[r²SCAN] beta-Ga2O3 [C2/m], N on O's site next to a vacancy of Ga, on the Ga site with 4 O neighbours at a mean 1.84 Å and the O site with 3 Ga neighbours at a mean 1.87 Å, net spin 2 μB at charge 0 and 1 μB at charge -1 (remark: one charge is never the lowest (negative U); such values missed their lab check): energy released on relaxing charge state 0 from the equilibrium geometry of charge state -1 to its own = 1.36 eV, HR factor, q = 0, starting at the q = -1 geometry = 49, accepting-mode phonon energy ħΩ for charge state 0, along the 0/-1 configuration coordinate = 23 meV, energy released on relaxing charge state -1 from the equilibrium geometry of charge state 0 to its own = 1.51 eV, HR factor, q = -1, starting at the q = 0 geometry = 48, accepting-mode phonon energy ħΩ for charge state -1, along the 0/-1 configuration coordinate = 27 meV
[DD-r2SCAN] ordered Hf0.5Zr0.5O2 [Pc], vacancy-H pair (V_O–H_i), O site, CN = 1 Hf + 2 Zr, ⟨d⟩ = 2.11 Å, M = 1 μB (q = -2) and 0 μB (q = -3) (remark: such values missed their lab check): energy released on relaxing charge state -2 from the equilibrium geometry of charge state -3 to its own = 1.06 eV, HR factor, q = -2, starting at the q = -3 geometry = 38, accepting-mode phonon energy ħΩ for charge state -2, along the -2/-3 configuration coordinate = 22 meV, energy released on relaxing charge state -3 from the equilibrium geometry of charge state -2 to its own = 0.81 eV, HR factor, q = -3, starting at the q = -2 geometry = 29, accepting-mode phonon energy ħΩ for charge state -3, along the -2/-3 configuration coordinate = 21 meV
[DD-r2SCAN] beta-Si3N4, B-Si pair (BSi–SiN), on N bonded to 3 Si at 1.73 Å on average, magnetization 1 μB per cell at charge -1 and 0 μB per cell at charge -2, not the lowest-energy form at charge -2 (remark: one charge is never the lowest (negative U); the same atoms are lower as another defect; such values missed their lab check): energy released on relaxing charge state -1 from the equilibrium geometry of charge state -2 to its own = 0.73 eV, HR factor, q = -1, starting at the q = -2 geometry = 9.3, accepting-mode phonon energy ħΩ for charge state -1, along the -1/-2 configuration coordinate = 68 meV, energy released on relaxing charge state -2 from the equilibrium geometry of charge state -1 to its own = 0.73 eV, HR factor, q = -2, starting at the q = -1 geometry = 9.3, accepting-mode phonon energy ħΩ for charge state -2, along the -1/-2 configuration coordinate = 69 meV
[DD-RSH-CAM] Si, Cr at a substitutional site (CrSi) (remark: may be too deep; unreliable, as a larger cell changes the relaxation energy greatly; this method missed its lab check on levels): lattice relaxation energy for hole capture by the -1 charge state = 0.19 eV
[r²SCAN] m-HfO2, Ca-vacancy pair (CaHf–VO), 3-fold Hf-coordinated O site, mean distance 2.08 Å, total magnetic moment 1 μB for q = +1 and 0 μB for q = 0 (remark: one charge is never the lowest (negative U); one charge would lose its carrier to a band; from an extrapolated curve; such values missed their lab check): energy released on relaxing charge state +1 from the equilibrium geometry of charge state 0 to its own = 0.69 eV, HR factor, q = +1, starting at the q = 0 geometry = 26
[HSE] 4H-SiC [P63mc], Al-vacancy pair (AlSi–VSi), Si(h) and Si(k) sites, total magnetization 2 μ_B (q = -1) and 3 μ_B (q = -2) (remark: the same atoms are lower as another defect; the spin is unsure; may be a broken-symmetry spin state; the pair isn't bound at some charges; such values missed their lab check): energy released on relaxing charge state -1 from the equilibrium geometry of charge state -2 to its own = 0.23 eV, HR factor, q = -1, starting at the q = -2 geometry = 3.4, accepting-mode phonon energy ħΩ for charge state -1, along the -1/-2 configuration coordinate = 54 meV, energy released on relaxing charge state -2 from the equilibrium geometry of charge state -1 to its own = 0.23 eV, HR factor, q = -2, starting at the q = -1 geometry = 3.4, accepting-mode phonon energy ħΩ for charge state -2, along the -1/-2 configuration coordinate = 54 meV
[r²SCAN] rutile GeO2 [P42/mnm], Fe substituting for Ge (FeGe), spin-polarized, total moment 2 μB at charge state 0 and 3 μB at charge state -1, not the lowest-energy structure but a metastable one at charge state -1 (remark: a lower electronic state was found; such values missed their lab check): energy released on relaxing charge state 0 from the equilibrium geometry of charge state -1 to its own = 0.94 eV, HR factor, q = 0, starting at the q = -1 geometry = 13, accepting-mode phonon energy ħΩ for charge state 0, along the 0/-1 configuration coordinate = 64 meV, energy released on relaxing charge state -1 from the equilibrium geometry of charge state 0 to its own = 1.00 eV, HR factor, q = -1, starting at the q = 0 geometry = 14, accepting-mode phonon energy ħΩ for charge state -1, along the 0/-1 configuration coordinate = 65 meV
[HISS] BN [F-43m], Zn on B's site, net spin 2 μB at charge +1 and 1 μB at charge 0 (remark: such values missed their lab check): energy released on relaxing charge state +1 from the equilibrium geometry of charge state 0 to its own = 0.38 eV, HR factor, q = +1, starting at the q = 0 geometry = 4.4, accepting-mode phonon energy ħΩ for charge state +1, along the +1/0 configuration coordinate = 67 meV, energy released on relaxing charge state 0 from the equilibrium geometry of charge state +1 to its own = 0.47 eV, HR factor, q = 0, starting at the q = +1 geometry = 4.7, accepting-mode phonon energy ħΩ for charge state 0, along the +1/0 configuration coordinate = 84 meV
[r²SCAN] AlN, N self-interstitial (N_i), total magnetic moment 0 μB for q = +3 and 1 μB for q = +2 (remark: one charge would lose its carrier to a band; such values missed their lab check): energy released on relaxing charge state +3 from the equilibrium geometry of charge state +2 to its own = 0.73 eV, energy released on relaxing charge state +2 from the equilibrium geometry of charge state +3 to its own = 1.51 eV
[HISS] wurtzite GaN [P63mc], Mg on Ga's site next to Zn on Ga's site, net spin 1 μB at charge -1 and 0 μB at charge -2 (remark: the pair isn't bound at some charges; such values missed their lab check): energy released on relaxing charge state -1 from the equilibrium geometry of charge state -2 to its own = 0.61 eV, HR factor, q = -1, starting at the q = -2 geometry = 16, accepting-mode phonon energy ħΩ for charge state -1, along the -1/-2 configuration coordinate = 33 meV, energy released on relaxing charge state -2 from the equilibrium geometry of charge state -1 to its own = 0.77 eV, HR factor, q = -2, starting at the q = -1 geometry = 17, accepting-mode phonon energy ħΩ for charge state -2, along the -1/-2 configuration coordinate = 40 meV